Calculated properties

Q: What does rev-vdW-DF2 give for a single Bi adatom on a bare wurtzite ZnO (10-10) slab (unreacted with the surface) (remark: the same calculation in r2SCAN+rVV10 missed its lab check)?
A: The binding energy against the free atom (positive if bound) is 1.77 eV.

Task: estimate the PBEsol result for a single tin adatom on the clean (100) surface of germanium with a p(2×2) buckled-dimer reconstruction (unreacted with the surface) (remark: the same calculation in r2SCAN+rVV10 missed its lab check; the program warned about an electronic state).
Answer: binding energy against the free atom (positive if bound) 3.29 eV

Task: estimate the PBEsol result for a single Ag atom adsorbed on W(110) precovered with a (2×1) half monolayer of O in threefold hollows (unreacted with the surface) (remark: the same calculation in r2SCAN+rVV10 missed its lab check).
Answer: binding energy against the free atom (positive if bound) 2.46 eV

Task: estimate the r²SCAN+rVV10 result for an isolated Mg adatom on Pt(111) (unreacted with the surface) (remark: this method missed its lab check; the program warned about an electronic state).
Answer: binding energy against the free atom (positive if bound) 3.51 eV

Task: estimate the r²SCAN+rVV10 result for an isolated Zn adatom on Mo(110) (unreacted with the surface) (remark: this method missed its lab check).
Answer: binding energy against the free atom (positive if bound) 1.91 eV

Task: estimate the RPBE result for an adsorbed Bi monomer on Ru(0001) with a complete H adlayer occupying the threefold fcc sites (unreacted with the surface) (remark: the same calculation in r2SCAN+rVV10 missed its lab check; includes the adatoms' reaction with the surface's H).
Answer: binding energy against the free atom (positive if bound) 2.27 eV

Q: What does PBEsol give for a single Sn adatom on β-Si3N4(10-10) with 4.5 NH2 and 4.5 NH per nm² (unreacted with the surface) (remark: the same calculation in r2SCAN+rVV10 missed its lab check; may include a change of the surface itself; the program warned about an electronic state)?
A: The binding energy against the free atom (positive if bound) is 1.33 eV.

Task: estimate the rev-vdW-DF2 result for a single Fe adatom on Si(111), with one CH3 on each top Si atom (unreacted with the surface) (remark: the same calculation in r2SCAN+rVV10 missed its lab check; may include a change of the surface itself; an atom lies within the surface).
Answer: binding energy against the free atom (positive if bound) 3.34 eV

Q: What does RPBE give for a single Mn adatom on bare WC(0001), ending in W (unreacted with the surface) (remark: the same calculation in r2SCAN+rVV10 missed its lab check)?
A: The binding energy against the free atom (positive if bound) is 2.56 eV.